Simulation summary

Task: estimate the PBEsol+DMFT at 600 K with a fixed double counting result for tetragonal CrGeTi (P4/nmm).
Answer: magnetic-ion contribution to the states at the poorer edge of the DMFT gap (0 if there is no gap or a wide band sets it) 0.00 %

Q: What does r2SCAN+DMFT at 600 K with a fixed double counting give for tetragonal Ti2MnC2H (P4/nmm) (double counting: fixed, bands: r2scan, kelvin: 600)?
A: The magnetic-ion contribution to the states at the poorer edge of the DMFT gap (0 if there is no gap or a wide band sets it) is 0.00 %.

Q: What does PBEsol+DMFT at 600 K with a fixed double counting give for tetragonal CrS2Ta2 (I4/mmm) (double counting: fixed, bands: pbesol, kelvin: 600)?
A: The magnetic-ion contribution to the states at the poorer edge of the DMFT gap (0 if there is no gap or a wide band sets it) is 0.00 %.

Task: estimate the PBEsol+DMFT at 600 K with a fixed double counting result for tetragonal Fe4Nb4P4Ta (I4/m) (double counting: fixed, bands: pbesol, kelvin: 600).
Answer: magnetic-ion contribution to the states at the poorer edge of the DMFT gap (0 if there is no gap or a wide band sets it) 0.00 %

Q: What does PBEsol+DMFT at 600 K with a fixed double counting give for Co2Te3 (C2/m) (double counting: fixed, bands: pbesol, kelvin: 600)?
A: The magnetic-ion contribution to the states at the poorer edge of the DMFT gap (0 if there is no gap or a wide band sets it) is 0.00 %.

Task: estimate the PBEsol+DMFT at 600 K with a fixed double counting result for Co5Ni3 (Pn-3m) (double counting: fixed, bands: pbesol, kelvin: 600).
Answer: magnetic-ion contribution to the states at the poorer edge of the DMFT gap (0 if there is no gap or a wide band sets it) 0.00 % and DMFT average long-lived local moment per Co atom 1.32 Bohr magnetons

Q: What does PBEsol+DMFT at 600 K give for HfV4O6 (P-31m)?
A: The magnetic-ion contribution to the states at the poorer edge of the DMFT gap (0 if there is no gap or a wide band sets it) is 73 %.

Task: estimate the PBEsol+DMFT at 600 K with a fixed double counting result for monoclinic Te3Ti2 (C2/m) (double counting: fixed, bands: pbesol, kelvin: 600).
Answer: magnetic-ion contribution to the states at the poorer edge of the DMFT gap (0 if there is no gap or a wide band sets it) 0.00 %

Task: estimate the r2SCAN+DMFT at 600 K with a fixed double counting result for orthorhombic N6Ti4Y (Cmcm).
Answer: magnetic-ion contribution to the states at the poorer edge of the DMFT gap (0 if there is no gap or a wide band sets it) 0.00 %

Task: estimate the r2SCAN+DMFT at 600 K with a fixed double counting result for L12 Co3Ta (double counting: fixed, bands: r2scan, kelvin: 600).
Answer: magnetic-ion contribution to the states at the poorer edge of the DMFT gap (0 if there is no gap or a wide band sets it) 0.00 %

Task: estimate the PBEsol+DMFT at 600 K with a fixed double counting result for tetragonal Be4Fe2Rh3Si (P4/mmm) (double counting: fixed, bands: pbesol, kelvin: 600).
Answer: magnetic-ion contribution to the states at the poorer edge of the DMFT gap (0 if there is no gap or a wide band sets it) 0.00 %

Task: estimate the PBEsol+DMFT at 600 K with a fixed double counting result for monoclinic VTe2 (vanadium ditelluride) (C2/m) (double counting: fixed, kelvin: 600).
Answer: magnetic-ion contribution to the states at the poorer edge of the DMFT gap (0 if there is no gap or a wide band sets it) 0.00 %

Q: What does r2SCAN+DMFT at 600 K with a fixed double counting give for tetragonal Mn2Ti4Y (I4/mmm) (double counting: fixed, bands: r2scan, kelvin: 600)?
A: The magnetic-ion contribution to the states at the poorer edge of the DMFT gap (0 if there is no gap or a wide band sets it) is 0.00 %.

Q: What does PBEsol+DMFT at 600 K with a fixed double counting give for orthorhombic CuPd5V3 (Imm2) (double counting: fixed, bands: pbesol, kelvin: 600)?
A: The magnetic-ion contribution to the states at the poorer edge of the DMFT gap (0 if there is no gap or a wide band sets it) is 0.00 %.

Q: What does r2SCAN+DMFT at 600 K with a fixed double counting give for hexagonal B4Fe8Ho3Mn3 (P6/mmm) (double counting: fixed, kelvin: 600) (remark: 4f levels left out)?
A: The magnetic-ion contribution to the states at the poorer edge of the DMFT gap (0 if there is no gap or a wide band sets it) is 0.00 %.

Task: estimate the PBEsol+DMFT at 600 K with a fixed double counting result for tetragonal MgNi2Pd9Te2 (P4/mmm) (double counting: fixed, bands: pbesol, kelvin: 600).
Answer: magnetic-ion contribution to the states at the poorer edge of the DMFT gap (0 if there is no gap or a wide band sets it) 0.00 %